Computed values

At the r2SCAN level, an O atom (bonded to 2 Ga and 2 Zn; 3.43 Å from the defect) at an O vacancy (charge 0; the missing O was bonded to 2 In and 1 Ga; nearest metals Ga at 1.5 Å, In at 1.8 Å, In at 2.4 Å, Zn at 3.2 Å and Zn at 3.2 Å) in InGaZnO₄ (amorphous, quench rate = 3 K/ps) (remark: such values missed their lab check; a learned potential made the glass) shows a ¹⁷O quadrupolar coupling constant C_Q of 3.30 MHz and an EFG asymmetry parameter η of 0.55. At the r2SCAN level, an O atom (bonded to 2 In and 1 Zn at 1.92 to 2.06 Å) in a-InGaZnO (In:Ga:Zn = 1:3:2) (quenched sample no. 4, free of defects) (remark: such values missed their lab check; a learned potential made the glass) shows a ¹⁷O quadrupolar coupling constant C_Q of 6.19 MHz and an EFG asymmetry parameter η of 0.41. At the r2SCAN level, an O atom (bonded to 1 In, 1 Ga and 1 Zn; 3.95 Å from the defect) at an O vacancy (charge 0; the missing O was bonded to 3 In and 1 Zn; nearest metals Zn at 1.5 Å, In at 2.0 Å, In at 2.4 Å, In at 2.7 Å and In at 3.4 Å) in a-InGaZnO (In:Ga:Zn = 3:1:2) (remark: such values missed their lab check; a learned potential made the glass; includes a lasting rearrangement of the glass) shows a ¹⁷O quadrupolar coupling constant C_Q of -4.78 MHz and an EFG asymmetry parameter η of 0.79. According to LAK on r²SCAN geometries, an O atom (bonded to 3 Ga; 3.18 Å from the defect) at an O vacancy (charge 0; the missing O was bonded to 3 Ga; nearest metals Ga at 1.7 Å, Ga at 1.9 Å, Ga at 3.1 Å, Ga at 3.2 Å and Ga at 3.7 Å) in amorphous Ga₂O₃ (a-Ga₂O₃) (remark: such values missed their lab check; a learned potential made the glass; includes a lasting rearrangement of the glass) has a ¹⁷O quadrupolar coupling constant C_Q of 4.99 MHz. At the LAK on r²SCAN geometries level, an O atom (bonded to 3 Ga; 3.74 Å from the defect) at interstitial H (charge -1; as H on metal; nearest metals Ga at 1.6 Å, Zn at 2.1 Å, Ga at 2.7 Å, Ga at 3.1 Å and Ga at 3.2 Å) in a-InGaZnO (In:Ga:Zn = 1:2:1) (remark: such values missed their lab check; a learned potential made the glass; usually not the lowest form at this charge; includes a lasting rearrangement of the glass) shows a ¹⁷O quadrupolar coupling constant C_Q of 5.36 MHz. According to r²SCAN with semicore states, an O atom (bonded to 5 Zn at 2.02 to 2.30 Å) in amorphous GaZnO_x (Ga/Zn = 1/5) (quenched sample no. 1, free of defects) (remark: such values missed their lab check; a learned potential made the glass) has a ¹⁷O quadrupolar coupling constant C_Q of -1.67 MHz. According to r2SCAN, an O atom (bonded to 1 In and 3 Zn; 2.92 Å from the defect) at an O vacancy holding two H (charge 0; as two H on metals; the missing O was bonded to 3 In; nearest metals In at 2.0 Å, In at 2.2 Å, In at 2.5 Å, Zn at 2.6 Å and In at 3.6 Å) in a-InGaZnO (In:Ga:Zn = 3:1:1) (remark: such values missed their lab check; a learned potential made the glass) has a ¹⁷O quadrupolar coupling constant C_Q of 3.82 MHz and an EFG asymmetry parameter η of 0.82. At the HSE06 on r²SCAN geometries level, an O atom (bonded to 2 Ga and 1 Zn; 2.75 Å from the defect) (the lower in coupling of 2 such) at interstitial H (charge -1; as H on metal; nearest metals Ga at 1.6 Å, Zn at 1.8 Å, Ga at 2.9 Å, Ga at 3.2 Å and Zn at 3.2 Å) in amorphous GaZnO_x (Ga/Zn = 2/1) (remark: such values missed their lab check; a learned potential made the glass; usually not the lowest form at this charge; includes a lasting rearrangement of the glass) shows a ¹⁷O quadrupolar coupling constant C_Q of 4.43 MHz. At the LAK on r²SCAN geometries level, an O atom (bonded to 3 In and 1 Zn; 2.93 Å from the defect) at interstitial H (charge +1; as a hydroxyl; nearest metals Zn at 2.4 Å, In at 2.7 Å, Ga at 2.8 Å, In at 2.8 Å and Zn at 3.0 Å) in a-InGaZnO (In:Ga:Zn = 5:1:3) (remark: such values missed their lab check; a learned potential made the glass) shows a ¹⁷O quadrupolar coupling constant C_Q of 2.55 MHz. According to r2SCAN, an O atom (bonded to 4 In; 3.94 Å from the defect) at an O vacancy (charge 0; the missing O was bonded to 1 In and 2 Ga; nearest metals Ga at 1.5 Å, In at 1.9 Å, Ga at 2.4 Å, Ga at 2.7 Å and Ga at 3.5 Å) in amorphous InGaO_x (In/Ga = 3/1) (remark: such values missed their lab check; a learned potential made the glass) has a ¹⁷O quadrupolar coupling constant C_Q of 3.43 MHz and an EFG asymmetry parameter η of 0.50. At the r2SCAN level, an O atom (bonded to 1 In and 3 Zn; 2.33 Å from the defect) at interstitial H (charge -1; as a hydroxyl; nearest metals Zn at 2.5 Å, Zn at 2.5 Å, Zn at 2.7 Å, In at 2.9 Å and Zn at 3.1 Å) in amorphous In-Zn oxide (In:Zn = 1:2) (remark: such values missed their lab check; a learned potential made the glass; it may ionize in a larger cell; metals trap two of the electrons, and in HSE06 such forms are almost never as stable as charge +1; includes a lasting rearrangement of the glass) shows a ¹⁷O quadrupolar coupling constant C_Q of -2.30 MHz and an EFG asymmetry parameter η of 0.74. According to LAK on r²SCAN geometries, an O atom (bonded to 3 In at 2.07 to 2.11 Å) in amorphous In-Ga-Zn oxide (In:Ga:Zn = 2:2:1) (defect-free, quenched sample 8) (remark: such values missed their lab check; a learned potential made the glass) has a ¹⁷O quadrupolar coupling constant C_Q of 3.39 MHz. At the LAK on r²SCAN geometries level, an O atom (bonded to 4 In; 2.99 Å from the defect) at an O vacancy (charge +2; the missing O was bonded to 3 In and 1 Zn; nearest metals Zn at 2.3 Å, In at 2.3 Å, In at 2.4 Å, In at 2.7 Å and Zn at 3.1 Å) in a-InGaZnO (In:Ga:Zn = 10:1:1) (remark: such values missed their lab check; a learned potential made the glass) shows a ¹⁷O quadrupolar coupling constant C_Q of 2.83 MHz. At the r2SCAN level, an O atom (bonded to 1 Ga and 3 Zn; 2.46 Å from the defect) at interstitial H (charge -1; as a hydroxyl; nearest metals Ga at 2.4 Å, Zn at 2.4 Å, Zn at 2.6 Å, Zn at 2.7 Å and Zn at 2.9 Å) in amorphous In-Ga-Zn oxide (In:Ga:Zn = 2:1:2) (remark: such values missed their lab check; a learned potential made the glass; metals trap two of the electrons, and in HSE06 such forms are almost never as stable as charge +1; includes a lasting rearrangement of the glass) shows a ¹⁷O quadrupolar coupling constant C_Q of 2.02 MHz and an EFG asymmetry parameter η of 0.69. At the LAK on r²SCAN geometries level, an O atom (bonded to 1 In, 1 Ga and 2 Zn; 2.97 Å from the defect) at an O vacancy holding two H (charge +2; as one H on metal and a hydroxyl; the missing O was bonded to 4 In; nearest metals In at 2.0 Å, In at 2.3 Å, In at 2.4 Å, In at 2.7 Å and In at 3.6 Å) in a-InGaZnO (In:Ga:Zn = 2:1:1) (remark: such values missed their lab check; a learned potential made the glass) shows a ¹⁷O quadrupolar coupling constant C_Q of 2.82 MHz. According to r2SCAN, an O atom (bonded to 1 In, 1 Ga and 1 Zn; 3.39 Å from the defect) at interstitial H (charge -1; as H on metal; nearest metals Ga at 1.7 Å, Zn at 1.8 Å, Ga at 2.2 Å, Ga at 2.6 Å and In at 3.5 Å) in a-InGaZnO (In:Ga:Zn = 1:3:6) (remark: such values missed their lab check; a learned potential made the glass; usually not the lowest form at this charge) has a ¹⁷O quadrupolar coupling constant C_Q of 4.49 MHz and an EFG asymmetry parameter η of 0.33. At the HSE06 on r²SCAN geometries level, an O atom (bonded to 2 Ga and 1 Zn at 1.82 to 2.00 Å) in amorphous Ga-Zn oxide (Ga:Zn = 1:1) (defect-free, quenched sample 2) (remark: such values missed their lab check; a learned potential made the glass) shows a ¹⁷O quadrupolar coupling constant C_Q of 4.93 MHz. According to r2SCAN, an O atom (bonded to 1 In and 3 Zn; 3.18 Å from the defect) at an O vacancy (charge +2; the missing O was bonded to 1 In, 1 Ga and 1 Zn; nearest metals Ga at 1.9 Å, In at 2.1 Å, Zn at 2.3 Å, Zn at 3.2 Å and Zn at 3.3 Å) in amorphous In-Ga-Zn oxide (In:Ga:Zn = 1:1:4) (remark: such values missed their lab check; a learned potential made the glass; includes a lasting rearrangement of the glass) has a ¹⁷O quadrupolar coupling constant C_Q of -2.73 MHz and an EFG asymmetry parameter η of 0.49. According to r2SCAN, an O atom (bonded to 1 Ga and 2 Zn; 2.93 Å from the defect) at interstitial H (charge -1; as H on metal; nearest metals Zn at 1.6 Å, Zn at 1.8 Å, Zn at 2.8 Å, Zn at 3.2 Å and Ga at 3.3 Å) in amorphous Ga-Zn oxide (Ga:Zn = 1:2) (remark: such values missed their lab check; a learned potential made the glass; usually not the lowest form at this charge; includes a lasting rearrangement of the glass) has a ¹⁷O quadrupolar coupling constant C_Q of 4.69 MHz and an EFG asymmetry parameter η of 0.55. According to HSE06 on r²SCAN geometries, an O atom (bonded to 2 Ga and 1 Zn; 3.86 Å from the defect) at interstitial H (charge -1; as a hydroxyl; nearest metals Zn at 2.4 Å, Zn at 2.5 Å, In at 2.7 Å, Zn at 2.8 Å and Zn at 3.3 Å) in amorphous In-Ga-Zn oxide (In:Ga:Zn = 1:1:2) (remark: such values missed their lab check; a learned potential made the glass; metals trap two of the electrons, and in HSE06 such forms are almost never as stable as charge +1; includes a lasting rearrangement of the glass) has a ¹⁷O quadrupolar coupling constant C_Q of 5.71 MHz.